DFT results

Crystal  Space group  Theory  Remark  Result
orthorhombic Ag2AlF5  Immm  PET-MAD-S 1.6 (machine-learned potential)  -  GH 22.84 GPa; E_Hill 62.11 GPa; isotropic Poisson ratio (VRH) 0.360; polycrystalline longitudinal sound velocity 4.380 km s⁻¹; polycrystalline transverse sound velocity 2.050 km s⁻¹; elastic Debye temperature θD 293.0 K
ScAgZn6  P4/mmm  SevenNet-0 (machine-learned potential)  doubtful: it relaxed to a cell whose proportions differ from the given one's by over 8%  GH 11.43 GPa; E_Hill 32.74 GPa; elastic stiffness constant C11 98.96 GPa; elastic stiffness constant C12 69.91 GPa; elastic stiffness constant C13 74.72 GPa; elastic stiffness constant C33 91.66 GPa
HgInSbSe  R3m  SevenNet-l3i5 (machine-learned potential)  -  GH 12.95 GPa; E_Hill 34.99 GPa; elastic stiffness constant C11 58.74 GPa; elastic stiffness constant C12 31.99 GPa; elastic stiffness constant C13 27.19 GPa; elastic stiffness constant C33 63.32 GPa
LaOH  R-3m  GGA-PBEsol  -  GH 46.89 GPa; E_Hill 120.3 GPa; elastic stiffness constant C11 177.9 GPa; elastic stiffness constant C12 74.81 GPa; elastic stiffness constant C13 50.22 GPa